MgZnO2 [R3m], Y substituting for Mg (site 1 of 2), 1 in 8 by PBE → calculated largest energy gap near the Fermi level 1.404 eV, calculated energy gap between occupied and unoccupied states 0.000 eV; vs expt.: Mg0.5Zn0.5O (alloy): band gap 4.5 eV (film, metastable solid solution)
wurtzite carborundum by PBEsol → cell length a 3.075 Å, c 5.047 Å; vs expt.: a = 3.082, c = 5.039 Å (α, hexagonal)
ordered CuInS1.5Se0.5 [C2], bromine atom occupying a sulfur lattice site (BrS) (site 1 of 2), 1 in 12 by PBE → calculated energy gap between occupied and unoccupied states 0.000 eV
lithium fluoride, (1 1 0) slab, 4.3 Å film by PBEsol → conduction band minimum below the vacuum level 1.07 eV; vs expt.: LiF (Fm-3m): electron affinity 1 eV (nanostructure, 15 nm nanocrystalline film on Si(001), not epitaxial, (e)
CoFe [Cmmm], (1 0 0) slab, 4.2 Å film by PBEsol (remark: doubtful) → spin polarisation near the Fermi level -77.55 %
YVAs4 [Pmn21], (1 0 0) slab, 3.5 Å film by LDA → γ_surf 1.04 J/m2
diamond-cubic Ge [Fd-3m], (111) surface, 16.4 Å film, hydrogen-capped by r2SCAN → conduction band minimum below the vacuum level 3.94 eV
InLiO [P4/mmm], (1 1 0) slab, 4.1 Å film by PBE → γ_surf 0.51 J/m2
thallium gallium selenide [I4/mcm], (1 0 0) slab, 15.6 Å film by MACE-MPA-0 (machine-learned potential) → γ_surf 0.13 J/m2
ordered Ga0.25Al0.75As [R3m] by MACE-MPA-0 (machine-learned potential) → atomic volume 23.4 Å3/atom
SrPbHfTiO6 [Pmmm] by PBE → m_e* 0.78 m0
Pd2Ni3 [C2/m], (1 0 0) slab, 3.7 Å film by PBE → γ_surf 1.81 J/m2
GeSi3 [R-3], Sb substituting for Ge, 1 in 8 by PBE → cell length a 9.640 Å, c 5.840 Å, average bond length at the dopant site (4 nearest neighbors) 2.654 Å, volume change per atom 1.504 %
ordered GaSe0.75S0.25 [P3m1], iron atom occupying a gallium lattice site (FeGa) (site 4 of 4), under +2% of biaxial strain in the (0001) plane, 1 in 16 by PBE+D3(BJ) (remark: doubtful) → substitution energy 1.81 eV
h-magnesium monoxide [P63/mmc], (11-20) slab, 7.0 Å film by MACE-MPA-0 (machine-learned potential) → γ_surf 1.10 J/m2; vs expt.: MgO (Fm-3m): mean surface energy 1.2 J/m² (approximate experimental value)
ε-diindium trisulfide, (0001) slab, 5.9 Å film by PBE0@PBE → calculated E_gap 2.98 eV; vs expt.: bulk In2S3 (β, I41/amd): band gap 2.0 eV (direct)
ordered Si0.5Ge0.5C [P-4m2] by LDA → alloy formation enthalpy from the F-43m parent compounds SiC and GeC 7.039 meV atom⁻¹
SnSi2Ge3 [P3m1], neutral interstitial lithium (Li_i), 24-atom cell, from the pure elements by PBEsol (remark: doubtful) → formation enthalpy 0.00 eV
ordered Hf0.25Zr0.25Ti0.5O2 [I-4], neutral hafnium antisite on the titanium site (HfTi) (site 2 of 2), 24-atom cell by PBE → mean outward relaxation of the nearest neighbours around the defect 0.130 Å, maximum change in position of a host atom 0.161 Å
chalcopyrite-type CuPN2, (1 1 0) slab, 7.7 Å film by PBE+D4 → ionization potential (IP) 5.62 eV
PtPdSi [I-4m2] by MACE-MPA-0 (machine-learned potential) (remark: doubtful) → K_0 165 GPa
SnGeSi10 [Pm] by MACE-MPA-0 (machine-learned potential) → G_VRH 41.76 GPa, polycrystalline Young's modulus (Hill) 106.7 GPa, highest Γ-point phonon frequency of the simulation cell 424.8 cm⁻¹, alloy formation enthalpy from the Pm parent compounds GeSi5 and SnSi5 4.552 meV atom⁻¹
AgInAsCl [I212121], mercury atom occupying an indium lattice site (HgIn), 1 in 8 by PBEsol → cell length a 6.061 Å, b 6.466 Å, c 11.10 Å, average bond length at the dopant site (4 nearest neighbors) 2.835 Å, volume change per atom -0.012 %
TaMoS4 [P-6m2], As substituting for S (next to 3 Mo), 1 in 36 by PET-OMAD-S (machine-learned potential) (remark: doubtful: it includes the strain energy of another functional's geometry) → substitution energy 1.43 eV